| Compound | Symmetry | Case | experiment | Theory | Remark | Result |
|---|---|---|---|---|---|---|
| MoCo₂VTa₂ | C2/m | - | - | PET-OMat-S (machine-learned potential) | - | volume per atom 14.4 Å^3/atom |
| Sn₃CdSr₂ | Cm | - | - | PBEsol | - | resistivity ρ at 300 K 88.7 μΩ-cm |
| In3Al2AsSb4 | R3m | at 4.5 GPa | - | LDA | - | volume per atom 28.3 Å^3/atom |
| Zr₄CN | Cmmm | biaxially strained by -1% in the (010) plane | - | TPSS | - | average DOS within approximately ±0.2 eV of the Fermi level 0.620 states/eV per atom; strain energy Es 4.004 meV per atom; direction-averaged in-plane stress σip (positive for tension) -3.766 GPa |
| ZnSrGeS₄ | I-4 | - | - | r²SCAN | - | reciprocal of the direction-averaged inverse hole effective mass 1.483 m_e |
| CsCu2BiCl6 | R-3 | at 0.5 GPa | - | WC | - | computed electronic band gap 2.06 eV |
| Ti2PtAl3 | P3m1 | - | - | PBEsol | - | K0 121 GPa |
| Al₄Pt₃Co | R3 | at 1.5 GPa | - | PBEsol | - | volume per atom 13.7 Å^3/atom |
| TaAlSn₂O₆ | R-3 | using the Pb₂AlTaO₆ cell parameters | - | HSE06 | doubtful | computed smallest valence-to-conduction band gap at the same k-point 2.812 eV |
| Ga₄InAlP₂As₄ | C222 | - | - | PET-OMat-S+D3(BJ) (machine-learned potential) | - | formation energy per atom -0.31 eV atom⁻¹ |
| HfSSe | P3m1 | - | - | r2SCAN+D3(BJ) | - | computed electronic band gap 0.66 eV |
| AlCsSi | P6₃/mmc | - | - | PET-OMat-S+D3(BJ) (machine-learned potential) | - | volume per atom 31.9 Å^3/atom |
| VMo3 | P4/mmm | - | - | PBEsol | - | elastic constant C13 158.5 GPa; elastic constant C33 474.4 GPa; elastic constant C44 92.29 GPa; intraband plasma frequency ωp (isotropic average) 7.473 eV; in-plane Drude plasma frequency 7.472 eV; Drude plasma energy ħω_p along the c axis 7.475 eV |
| Ag₂O | Cmcm | - | - | r²SCAN | - | ω_max(Γ) of the simulation cell 491.6 cm^-1 |
| TaGaF6 | Fm-3m | - | - | PBEsol | - | elastic constant C44 0.68 GPa; polycrystalline Poisson's ratio ν (Hill average) 0.407 |
| AlGaHgTe₂Se₂ | C2 | - | - | HSE06 | - | computed electronic band gap 1.82 eV |
| SnCd₂Se₂S₂ | Fmm2 | - | - | PBEsol | - | volume per atom 27.2 Å^3/atom |
| HgCd₃S₄ | P-43m | - | - | WC | - | formation energy per atom -0.52 eV atom⁻¹ |
| ZnSnS3 | R-3 | - | - | SevenNet-0 (machine-learned potential) | doubtful: it relaxed to a cell whose proportions differ from the given one's by over 8%; without LO-TO splitting | highest-frequency Γ mode without LO–TO splitting 283 cm^-1 |
| VS₂ | R-3m | - | - | r2SCAN+rVV10 | - | wavenumber of the lowest-lying optical phonon at the Brillouin zone centre (negative if imaginary) 140.4 cm^-1 |
| Zn₂La₂AsP | C2/m | - | - | LDA | - | average DOS within approximately ±0.4 eV of the Fermi level 0.412 states/eV per atom |
| FeRbF₆ | R-3m | - | - | r²SCAN | - | volume per atom 15.2 Å^3/atom |
| ZrCuSiP | P4/nmm | - | - | HISS+SOC | - | computed electronic band gap 0.00 eV |
| Mn₂SrNAs | Cmcm | - | - | SevenNet-l3i5 (machine-learned potential) | - | wavenumber of the lowest-lying optical phonon at the Brillouin zone centre (negative if imaginary) 62.46 cm^-1 |
| SnPbSi6 | P-42m | - | - | GFN1-xTB (tight binding) | - | volume per atom 25.2 Å^3/atom |
| Pb₂STe | R-3m | - | - | PBEsol | - | computed smallest valence-to-conduction band gap at the same k-point 0.432 eV |
| MgBi2O6 | P42/mnm | - | band gap 1.8 eV (approximate, n-type conducting) | CAM-B3LYP | - | computed electronic band gap 4.01 eV |
| PdKNaH₂ | I4mm | - | - | r²SCAN | - | formation energy per atom -0.28 eV atom⁻¹ |
| AlGa₂P₂As | P-3m1 | - | - | r²SCAN | - | product of resistivity and electron mean free path along the c direction 12.54 10⁻¹⁶ Ω m² |
| ZnRbCsS | F-43m | - | - | PET-OMat-S (machine-learned potential) | - | K0 14 GPa |
| Cu₂RhSc | I4/mmm | - | - | PET-OMat-S (machine-learned potential) | - | elastic constant C44 75.86 GPa; polycrystalline Poisson's ratio ν (Hill average) 0.322; polycrystalline P-wave velocity 5.068 km/s; transverse wave speed cT in a polycrystalline solid 2.597 km/s; Debye temperature derived from elastic moduli 356.8 K |
| Sc2ZrAuCu2Al3 | Amm2 | - | - | r2SCAN+SOC | - | average DOS within approximately ±0.2 eV of the Fermi level 0.615 states/eV per atom |